Computed values

crystal & case & theory & remark & nuclear quadrupole coupling constant C_Q of ¹⁷O [MHz] \\
\hline
InGaZnO4 quenched into the amorphous state at 3 K ps⁻¹ & O atom (bonded to 3 Ga at 1.86 to 1.93 Å), quenched sample no. 2, free of defects & LAK on r2SCAN geometries & such values missed their lab check; a learned potential made the glass & 5.90 \\